Computed values

DFT (r2SCAN) gives the AlFe (110) surface in #123 an E_vac − E_F of 4.58 eV.
r2SCAN+rVV10 gives the CeB₄ (211) surface in #127 an E_vac − E_F of 3.92 eV.